Calculations on the O$_{i}$–P$_{Si}$ pair in α-quartz SiO$_{2}$ (charge 0, spin 1/2, about C2 symmetry, nucleus: O with 1 Si at 1.61 Å and 1 P at 1.65 Å, 2.14 Å from the atom with the most spin, mean of 2 alike) with HSE06 hybrid DFT yield an isotropic part of the ¹⁷O hyperfine tensor of -19.7 MHz, a uniaxial hyperfine constant b of the oxygen-17 nucleus (A∥ = a + 2b) of -21.6 MHz, a ¹⁷O NQCC of -6.78 MHz, a η$_{EFG}$ of 0.33, a Voronoi spin population of the atom of 0.113 electrons and a site-projected net spin of s character (PAW sphere) of 0.003 electrons.